DFT results

| compound | case | functional | remark | transition level above valence band of 4H-SiC (+2/+1) [eV] |
|---|---|---|---|---|
| Si on C's site near the interface of SiO2 on 4H-SiC(11-20) | 6.8 Å into the 4H-SiC from interface 2, at a site bonded to 4 Si | TASK | one site in one model; one charge is only metastable; the same calculation in HSE06 missed its lab check | -0.31 |